Computed values

R-type (parallel) bilayer GaSe with the stacking sequence AbbA BccB, compressed along the stacking direction at 4 GPa, stacking written bottom first, anions in caps; rev-vdW-DF2 (remark: not checked against measurements; sensitive to the choice of valence shells); interlayer spacing between the facing atomic planes: 2.751 Å